First-principles data

We ran LDA on an As-on-Sn substitution (site 1 of 2) in monoclinic Ag5HgSn2 in Pm (substitution level 1/8) and found that its density of electronic states g(E) within roughly 0.4 eV on either side of the Fermi level is 0.279 states/eV per atom.
We ran GGA-PBE on monoclinic Pt4SiGe3 in Pm and found that its density of electronic states g(E) within roughly 0.4 eV on either side of the Fermi level is 0.280 states/eV per atom and its mixing energy relative to PtSi and PtGe in the Pnma structure is 3.347 meV/atom.
We ran LAK on tetragonal WNb2MoO10 in P-4m2 and found that its density of electronic states g(E) within roughly 0.4 eV on either side of the Fermi level is 0.303 states/eV per atom.
When a C-on-N substitution in rhombohedral Al2NP in R-3m (substitution level 1/7) is calculated with r²SCAN (remark: doubtful), the density of electronic states g(E) within roughly 0.4 eV on either side of the Fermi level is 0.148 states/eV per atom.
We ran revPBE on monoclinic HfZrNbGeO8 in Pm and found that its density of electronic states g(E) within roughly 0.4 eV on either side of the Fermi level is 0.218 states/eV per atom.
When hexagonal NiSe is calculated with LDA, the density of electronic states g(E) within roughly 0.4 eV on either side of the Fermi level is 0.648 states/eV per atom.
We ran LAK on trigonal ZrTi2N3 in P-3m1 and found that its density of electronic states g(E) within roughly 0.4 eV on either side of the Fermi level is 0.362 states/eV per atom.
When rhombohedral Sn2GeSi in R3m is calculated with GGA-PBEsol, the density of electronic states g(E) within roughly 0.4 eV on either side of the Fermi level is 0.210 states/eV per atom.
When a Cu-on-Ni substitution in orthorhombic CoNiGeSi in Pmm2 (25% Cu doping) is calculated with LAK (remark: doubtful: the average over energy may be far from the value at the Fermi level itself, and can even change the other way), the density of electronic states g(E) within roughly 0.4 eV on either side of the Fermi level is 0.472 states/eV per atom.
When a neutral V vacancy in MoVS3Se in P3m1 (24-atom cell) is calculated with LDA, the density of electronic states g(E) within roughly 0.4 eV on either side of the Fermi level is 0.352 states/eV per atom, the total magnetization of the cell is 0.000 μ_B and the highest spin moment of any atom is 0.000 μ_B.
When hexagonal MoN in P63/mmc is calculated with WC, the density of electronic states g(E) within roughly 0.4 eV on either side of the Fermi level is 0.446 states/eV per atom.
We ran r2SCAN+D3(BJ) on NbMoS4 in P-3m1 (remark: doubtful) and found that its density of electronic states g(E) within roughly 0.4 eV on either side of the Fermi level is 0.341 states/eV per atom.
We ran PBE+U on a neutral Li interstitial defect in trigonal CuZnO2 in P3m1 (calculated in a cell of 36 atoms) and found that its density of electronic states g(E) within roughly 0.4 eV on either side of the Fermi level is 0.473 states/eV per atom.
When orthorhombic TiSi in Cmmm is calculated with GGA-PBEsol, the density of electronic states g(E) within roughly 0.4 eV on either side of the Fermi level is 0.598 states/eV per atom.
When orthorhombic TaNb3As2P2 in Pmm2 is calculated with r2SCAN+rVV10, the density of electronic states g(E) within roughly 0.4 eV on either side of the Fermi level is 0.209 states/eV per atom.
We ran RPBE on a Si-on-Sb substitution in monoclinic Ni3Sn2Sb2 in C2/m (-1% biaxial strain in the (001) plane (indexed on the ordered cell), 25% Si doping) and found that its density of electronic states g(E) within roughly 0.4 eV on either side of the Fermi level is 0.412 states/eV per atom.
When a Cu-on-Pd substitution in monoclinic PdNiAuAg in Cm (11.1% Cu doping) is calculated with GGA-PBE (remark: doubtful), the density of electronic states g(E) within roughly 0.4 eV on either side of the Fermi level is 0.896 states/eV per atom and the spin polarization near the Fermi level is -37.42 %.
We ran GGA-PBEsol on neutral antisite Hf on the Zr sublattice in rhombohedral HfZrCN in R-3m (calculated in a cell of 32 atoms) and found that its density of electronic states g(E) within roughly 0.4 eV on either side of the Fermi level is 0.233 states/eV per atom.
We ran GGA-PBE on a neutral Co self-interstitial in rhombohedral CoNiSi4 in R-3m (calculated in a cell of 24 atoms) and found that its density of electronic states g(E) within roughly 0.4 eV on either side of the Fermi level is 0.217 states/eV per atom.
When monoclinic SnGe4 in Cm is calculated with GGA-PBE, the density of electronic states g(E) within roughly 0.4 eV on either side of the Fermi level is 0.058 states/eV per atom.
We ran GGA-PBE on neutral antisite C on the N sublattice (site 2 of 2) in rhombohedral Zr5C2N3 in R-3m (calculated in a cell of 40 atoms) and found that its density of electronic states g(E) within roughly 0.4 eV on either side of the Fermi level is 0.255 states/eV per atom.
We ran LDA on hexagonal NbWTe4 in P-6m2 (remark: doubtful) and found that its density of electronic states g(E) within roughly 0.4 eV on either side of the Fermi level is 0.470 states/eV per atom.
When NbPS in Immm is calculated with AM05, the density of electronic states g(E) within roughly 0.4 eV on either side of the Fermi level is 0.497 states/eV per atom.
When a neutral vacancy on the Mo sublattice in tetragonal W7Mo in P-4m2 (calculated in a cell of 32 atoms) is calculated with GGA-PBEsol, the density of electronic states g(E) within roughly 0.4 eV on either side of the Fermi level is 0.533 states/eV per atom.